DFT results

| crystal | case | theory | remark | Bader atomic charge Q of the attacked phosphorus centre [e] | Bader charge q(O) of the leaving atom [e] |
|---|---|---|---|---|---|
| BPSG dielectric containing three boron and two phosphorus atoms per 14 silicon atoms (represented by Si28B6P4O75) | reaction P-O + HF → P-F + H-O of one molecule with one P-O bond, at one 1.57 Å bond picked for a low transition state and for a low product, with the attacked P bonded to 4 O, and the leaving O to 1 P and 1 Si at an angle of 151° to the bond, before the molecule comes | r2SCAN+rVV10 | the glass is a bond-switching model | 3.77 | -1.60 |
| PSG with a cation fraction P/(P + Si) of 1/9 (model Si32P4O74) | reaction P-O + HCl → P-Cl + H-O of one molecule with one P-O bond, at one 1.57 Å bond picked as typical, with the attacked P bonded to 4 O, and the leaving O to 1 P and 1 Si at an angle of 134° to the bond, before the molecule comes | r2SCAN+rVV10 | the glass is a bond-switching model | 3.77 | -1.59 |